Calculations on cadmium on the aluminum site (Cd_Al) (next to 4 As) in Al4PAs3 (P-4m2) (substituted fraction x = 1/16) with r²SCAN+rVV10 (remark: doubtful: it includes the strain energy of another functional's geometry) yield a substitution energy of 1.8 eV.
With rVV10, we obtain for lithium on the selenium site (Li_Se) (site 2 of 2) in gamma-gallium selenide (R3m) (substituted fraction x = 1/14) (remark: doubtful) a net spin moment of the cell of 0.322 μB and a largest spin moment on one atom of 0.024 μB.